DFT results

trimethyl(pyrrolidino)silane adsorbed on hydroxylated anatase TiO2(001), with 4.7 terminal OH per nm², molecular adsorption, coverage 0.78 nm⁻²
functional: rev-vdW-DF2//r²SCAN+rVV10
remark: not checked against measurements; the real surface's reconstruction is left out; at best metastable, as a reacted form is lower in r2SCAN+rVV10
adsorption energy (negative if bound): -0.74 eV

one F atom replacing one O atom in amorphous In-Ga-Zn oxide (In:Ga:Zn atomic ratio 4:2:3), site: O, original neighbors: Zn 1.92 Å, Zn 1.99 Å, Zn 2.00 Å, In 2.17 Å, Fermi level: CBM, reference states: ½F2 and ½O2
functional: DFT-HSE06
remark: a learned potential made the glass; not checked against measurements; one site in one model
energy required to form the defect in charge state +1: -1.02 eV

uncovered Ru(0001) compared with hydroxyl-covered monoclinic ZrO2(-111), bridging OH density 4.5 nm⁻², initial uptake of tricarbonyl(trimethylenemethane)ruthenium after the inhibitor 3-hexyne (100 Pa; a layer with a one-molecule gap in each cell wherever it stays), under 10 Pa of precursor
functional: transition-state theory on optB88-vdW//r²SCAN+rVV10 (no better than guessing on published processes)
remark: r2SCAN+rVV10 missed its lab check on sticking probabilities; first steps on ideal surfaces, not a film's selectivity; the limits are for a further step that takes 1 s or no time; this approach missed its lab check on selectivity; uptake on Ru(0001) is rough; uptake on ZrO2 is rough
lower bound on the uptake rate on Ru(0001) relative to that on ZrO2 at 150 °C, as log10: -9.2
lower bound on the uptake rate on Ru(0001) relative to that on ZrO2 at 250 °C, as log10: -7.5
lower bound on the uptake rate on Ru(0001) relative to that on ZrO2 at 350 °C, as log10: -6.3
upper estimate of log10 of the uptake rate on Ru(0001) relative to ZrO2 at 150 °C: -5.2
upper estimate of log10 of the uptake rate on Ru(0001) relative to ZrO2 at 250 °C: -1.8
upper estimate of log10 of the uptake rate on Ru(0001) relative to ZrO2 at 350 °C: -1.3

low-density amorphous InGaZnO4 (5.24 g/cm³), Zn atom (bonded to 4 O; 2.32 Å from the defect) at an O vacancy (charge +2; the missing O was bonded to 2 Ga and 1 Zn; nearest metals Ga at 1.8 Å, Ga at 2.0 Å, Zn at 2.3 Å, Zn at 3.0 Å and Zn at 3.7 Å)
functional: DFT-r2SCAN
remark: such values missed their lab check; a learned potential made the glass; includes a lasting rearrangement of the glass
electric quadrupole interaction constant C_Q(⁶⁷Zn): -30.9 MHz
EFG asymmetry parameter η: 0.80